C₅H₄Br₂OS₂ (#15), pressure: 2 GPa by rVV10 => hole effective mass (harmonic mean over directions) 0.805 m_e
Hf₅Cr₂N₃ (#166) by PET-OMat-S (machine-learned potential) => formation energy per atom -0.9 eV atom⁻¹
Ti5C2N3 (Immm), +3% biaxial strain in the (001) plane, other dimensions held by HSE06 => calculated E_gap 0.0 eV
Ti₂Zr₂O (#123), (110) plane strained biaxially by +1.6% by PBEsol => atomic volume 16 Å3/atom
CsRbAgBi (#40) by PBEsol => lowest optical phonon frequency at Γ (imaginary shown as negative) 16.99 cm^-1
Mn₄SnSe₈ (#166), FM state by PBEsol => net magnetization 0.9 Bohr magnetons per atom
LiTiIrSn (F-43m) by PBEsol => εs 32
NaCa3Ta2O9 (P-3m1), on the lattice of NaBa3Ta2O9 by HSE06 => calculated E_gap 0.0 eV